* Ti2NbVN4 (R3m, no. 160), (10-10) plane strained biaxially by -3%: BLYP DOS within ~0.2 eV of E_F 0.511 states/eV per atom